First-principles data

Within RPBE, He migration by the interstitial mechanism in Co [P63/mmc] (ferromagnetic, at the highest saddle for diffusion along [001], He next to 6 Co) is found to have a QTAIM atomic charge q(He) of -0.15 e, a QTAIM atomic basin volume of He of 3.5 Å3, a local magnetic moment on He of 0.02 Bohr magnetons and a change in total magnetic moment relative to the perfect crystal of -0.2 Bohr magnetons. He trapped at a vacancy of Al in AlIr [Pm-3m, #221] (He next to 8 Ir and 6 Al) was studied in r2SCAN (remark: the real crystal is probably full of vacancies, unlike this ideal one), where its QTAIM atomic charge q(He) equals -0.09 e and its QTAIM atomic basin volume of He equals 4.8 Å3.